First-principles data

Within r2SCAN shifted to the HSE06 gap, rhombohedral Bi3CmO6 [#146] is found to have a long-wavelength refractive index of 2.38, an electronic part of the relative permittivity (εel) of 5.66, a n at 589 nm of 2.49, a long-wavelength birefringence of 0.028, an optical birefringence at 589 nm of 0.042 and a reciprocal dispersive power of 16.
Within r2SCAN+U shifted to the HSE06 gap, orthorhombic AlF6FrNi [#74] is found to have a long-wavelength refractive index of 1.51, an electronic part of the relative permittivity (εel) of 2.27, a n at 589 nm of 1.52, a long-wavelength birefringence of 0.007, an optical birefringence at 589 nm of 0.008 and a reciprocal dispersive power of 92.